Formula  Space group  Case  Theory  Result
pyrochlore Lu₂Sn₂O₇  -  -  r²SCAN  static dielectric constant 20.8
rhombohedral K₂LiAlH₃F₃  R3̄m, #166  -  r2SCAN+rVV10  ρ 2.38 g/cm³; energy above the convex hull of competing phases -1 meV/atom; cohesive energy per atom 3.65 eV atom⁻¹
hexagonal SrMgSi  P6₃/mmc, #194  -  LDA  cell volume per atom 24.5 Å³ per atom
rhombohedral Li₄HgP₂  R3m, #160  -  PBEsol  degree of compensation of positive thermal expansion by NTE modes at T = 300 K, calculated with PBEsol 0.0 %; bulk modulus at 0 K times the square of the mean linear thermal expansion coefficient at 300 K (PBEsol) 36.1 J/(m³ K²)
zabuyelite (Li₂CO₃)  -  -  the Bethe-Salpeter equation (on r2SCAN's bands)  lowest singlet exciton binding energy from the Bethe–Salpeter equation 3.581 eV; exciton singlet–triplet splitting 289.3 meV
trigonal KSrCl₃  P3m1, #156  -  HSE06  computed band gap 6.11 eV
orthorhombic Na₂SiAs₂  Ibam, #72  temperature: 300  Boltzmann equation in PET-OMAD, on a structure that the potential relaxed and DFT didn't  average lattice thermal conductivity at 300 K from the Boltzmann transport equation with a machine-learned potential 1.07 W/m·K; phonon thermal conductivity in the direction of highest conductivity at 300 K from Boltzmann transport calculations with an ML potential 1.40 W/m·K; Boltzmann-transport lattice thermal conductivity κl along the poorest-conducting direction at 300 K from a machine-learned force field 0.85 W/m·K; ratio of κL along the most conductive direction to that along the least conductive at 300 K (Boltzmann transport, ML interatomic potential) 1.66; isotropic average of κl at 300 K in the absence of isotopic disorder (MLFF-based Boltzmann transport calculation) 1.08 W/m·K; avg. phonon linewidth/frequency (300 K, BTE, ML potential) 6.4 %
HfNF  Pmmn  -  r2SCAN, of the electrons alone, at long wavelengths  refractive index anisotropy (Δn) 0.770; refr. index 2.256
orthorhombic AuAlS₃  Pmma, #51  -  HSE06+D3  computed band gap 0.96 eV
orthorhombic NbOF₃  Cmcm, #63  -  r2SCAN, of the electrons alone  refractive index anisotropy (Δn) 0.356; refr. index 1.849
trigonal Tl₃NbO₄  P3̄, #147  -  r²SCAN  ρ 6.52 g/cm³; energy above the convex hull of competing phases 10 meV/atom; cohesive energy per atom 4.71 eV atom⁻¹
rhombohedral Y₂Si₂O(P₂O₇)₃  R3̄c, #167  -  r²SCAN  cell volume per atom 14.6 Å³ per atom